compound & system & method & remark & initial-state ΔBE(O 1s) vs. the O mean in the defect-free film [eV] & ΔE_B(O 1s, initial state) with respect to the same site in the defect-free cell [eV] \\
\hline
amorphous phase of InGaZnO4 (3 K/ps quench) & O atom (bonded to 1 Ga and 2 Zn; 3.26 Å from the defect) at an O vacancy (charge +2; the missing O was bonded to 2 In, 1 Ga and 1 Zn; nearest metals In at 2.4 Å, In at 2.5 Å, Zn at 2.5 Å, Ga at 2.9 Å and Ga at 3.4 Å) & r²SCAN & not checked against measurements; a learned potential made the glass; without the cell's charged background, about 0.2 eV higher per unit of positive charge; with the core hole its sign may differ & -0.50 & -0.34 \\